Simulation summary

crystal & space group & case & method & remark & lowest optical phonon at the zone centre (negative if imaginary) [cm⁻¹] \\
\hline
Co$_{2}$NiSi$_{6}$ & I4/mmm, tetragonal & +2.4% biaxial strain in the (001) plane & PBE & - & 128.6 \\
CoCu & P$\bar{6}$m2, hexagonal & - & EAM (force field) & - & 118.1 \\
HfPtS4 & P2/m & -2.4% biaxial strain in the (100) plane & PBE+D3(BJ) & - & -87.27 \\
Ti2PtAl5 & P2 & - & EAM (force field) & - & 78.52 \\
NbHfO4 & P-4m2, No. 115 & - & MACE-MPA-0 (machine-learned potential) & - & 60.44 \\
NbCoPb & F$\bar{4}$3m, cubic & +4.5% biaxial strain in the (110) plane, other dimensions held & PET-OMAD-S (machine-learned potential) & - & 143.0 \\
Nb4VC5 & R-3m & - & PET-OMAD-S (machine-learned potential) & - & 103.9 \\
stannite Cu$_{2}$ZnSnSe$_{4}$ & - & at 8 GPa & PBEsol & - & 33.05 \\
2H-SiC & - & -0.75% biaxial strain in the (0001) plane & PET-OMat-S (machine-learned potential) & - & 256.2 \\
WP & P$\bar{6}$m2, hexagonal & -1.5% biaxial strain in the (0001) plane & PBE & - & 401.9 \\
melonite (NiTe$_{2}$) & - & +1% biaxial strain in the (0001) plane & PBE+D3(BJ) & - & 78.97 \\
Hf$_{5}$CO$_{4}$ & R$\bar{3}$m, rhombohedral & - & MACE-MPA-0 (machine-learned potential) & - & 52.97 \\
Ba$_{3}$ZrSn$_{2}$O$_{9}$ & P$\bar{3}$m1, trigonal & - & SevenNet-0+D3(BJ) (machine-learned potential) & - & 92.24 \\
AlB2-type NbB$_{2}$ & - & +2% uniaxial strain along [0001] & r2SCAN & - & 410.2 \\
FeTeSe & Pmn2$_{1}$, orthorhombic & -0.75% uniaxial strain along [010] & PBEsol & - & 123.7 \\
dhcp Al & - & +3% biaxial strain in the (0001) plane, other dimensions held & PBE & - & 73.90 \\
Ba2TiRuO6 & P4/mmm & - & SevenNet-0 (machine-learned potential) & - & -174.6 \\
LiAgSnNi$_{3}$O$_{8}$ & R3m, rhombohedral & - & PET-OMat-S (machine-learned potential) & - & -183.4 \\
HfZr$_{4}$C$_{2}$N$_{3}$ & Cm, monoclinic & - & PET-MAD-S 1.6 (machine-learned potential) & - & 123.3 \\
SbAlPAs & R3m & - & LDA & - & 42.37 \\
Mo$_{2}$RuCo & P4/mmm, tetragonal & - & r2SCAN & - & 140.1 \\
LiScF$_{4}$ & R$\bar{3}$m, rhombohedral & - & SevenNet-0 (machine-learned potential) & - & -160.1 \\
YNbO$_{4}$ & P2$_{1}$/c, monoclinic & - & MACE-MPA-0 (machine-learned potential) & - & -178.5 \\
AgCrTe$_{2}$ & R3m, rhombohedral & +1% biaxial strain in the (0001) plane & PBE & - & 52.19 \\
AlNbO$_{4}$ & P$\bar{4}$m2, tetragonal & - & PBE & - & 49.87 \\
ZrCoBi & F$\bar{4}$3m, cubic & - & PBE & - & 170.9 \\
CdCl2-type NiCl$_{2}$ & R$\bar{3}$m, rhombohedral & - & vdW-DF-C09 & - & 174.8 \\
ordered Ta$_{0.5}$Nb$_{0.5}$Si$_{0.5}$Ge$_{0.5}$ & Pmm2, orthorhombic & - & PET-OMAD-S (machine-learned potential) & - & 76.26 \\
luzonite Al$_{0.25}$Ga$_{0.75}$As & P$\bar{4}$3m, cubic & - & PBEsol & - & 70.11 \\
IrCo2 & P-3m1 & - & PBEsol & not the ground state & 111.0 \\
Ru$_{2}$PdNi$_{2}$Si$_{10}$ & R3m, rhombohedral & - & PET-OMat-S (machine-learned potential) & - & 41.40 \\
Al3As2Sb & I-4m2 & - & PBEsol & - & 67.28 \\